DFT results

compound & space group & system & functional & calculated energy gap [eV] \\
\hline
C$_{4}$Cl$_{4}$S$_{3}$ & #2 & - & EV93 & 2.16 \\
Ir$_{4}$AgCu intermetallic & #38 & +2.4% axial strain in the [010] direction & r2SCAN & 0.00 \\
TiCr$_{5}$Ga$_{2}$ intermetallic & #115 & - & HSE06 & 0.00 \\
PtNi3Si2 & P-6m2 & - & HSE12 & 0.00 \\
magnesium cadmium zinc selenide (MgCdZn$_{4}$Se$_{6}$) & #156 & - & PBEsol+SOC & 0.78 \\
NbSn3S5Se3 & Cm & at 1 GPa & PBEsol & 0.00 \\
VCoGe2 & P4/nmm & -0.5% biaxial strain in the (001) plane & optB88-vdW & 0.00 \\
iridium silicide (Ir$_{2}$Si) & #225 & - & TPSS & 0.00 \\
BaCa3Sn2Sb4 & C2 & at 2 GPa & HSE06 & 0.00 \\
MoNi$_{3}$Co$_{2}$ intermetallic & #187 & - & mBEEF & 0.00 \\
NiSbSe4 & C2/m & - & MS-B86bl & 0.00 \\
NbWMo intermetallic & #12 & at p = 16 GPa & PBEsol+DMFT & 0.00 \\